Formula	Symmetry	System	Method	Remark	⁹¹Zr isotropic hyperfine coupling constant [MHz]
monoclinic zirconium(IV) oxide	P21/c, #14	(Ga(Zr) + F(i)) complex, charge -1, spin 1/2, about C1 symmetry, nucleus: Zr with 7 O at 2.09 to 2.29 Å and 1 F at 2.15 Å, 2.22 Å from the atom with the most spin	PBEsol on HSE06 geometries	this charge is never the stable one; the isotropic part is numerically unsure by about 3 MHz; the isotropic part lacks core polarization	9.79
hafnium zirconate	Pc, #7	(F(O) + Sc(Hf)) complex, polar orthorhombic phase, Hf and Zr in alternate (001) planes, charge -1, spin 1/2, on the O site with 2 Hf and 1 Zr at a mean 2.11 Å, about C1 symmetry, nucleus: Zr with 7 O at 2.06 to 2.26 Å, 3.52 Å from the atom with the most spin	HSE06 hybrid DFT	hardly checked against measurements for such a metal; much of the isotropic part may be the PAW potential's error; the isotropic part is numerically unsure by about 3 MHz; the orbital term is left out, and may be large; the isotropic part lacks core polarization	-14.0